LaAgSeTe [R-3m] was studied in DFT (r2SCAN), where its computed Eg equals 1.61 eV. C₅H₃Cl₂HgI₂Bi [C2/c] was studied in DFT (LDA), where its computed Eg equals 1.39 eV. Within DFT (LDA), titanium(III) phosphide (TiP) [Fm-3m] is found to have a computed Eg of 0.00 eV. Within DFT-PBEsol, wurtzite GaAs [P63mc] (+3% biaxial strain in the (11-20) plane, other dimensions held) is found to have a computed Eg of 0.00 eV. In the lab, unstrained GaAs (phase not stated) shows a band gap of 1.42 eV (298 K, direct, intrinsic). C₁₀H₆S₂ [P-1] (under 0.5 GPa) was studied in r2SCANh, where its computed Eg equals 3.25 eV. Within DFT (r2SCAN), MgCdHg2Se4 [Amm2] is found to have a computed Eg of 0.56 eV. Within HSE12, BaCo₂F₆ [P-31m] (remark: doubtful: the run may have ended in a false, metastable or unconverged electronic or spin state) is found to have a computed Eg of 3.00 eV. Within DFT (r2SCAN), La₂Pt₂CuAuZn₄ [P-4m2] (under uniaxial strain of +2.25% in the [110] direction) is found to have a computed Eg of 0.00 eV. ZrCo3 [Pm-3m] was studied in DFT-PBEsol, where its computed Eg equals 0.00 eV. K₇Ag₅Sb₄O₁₆ [P2] was studied in r2SCANh, where its computed Eg equals 2.18 eV. WAl₈ [I4/mmm] was studied in hybrid DFT (HSE06), where its computed Eg equals 0.00 eV. manganese aluminum (MnAl) [P4/mmm] (FM configuration) was studied in HSEsol, where its computed Eg equals 0.00 eV.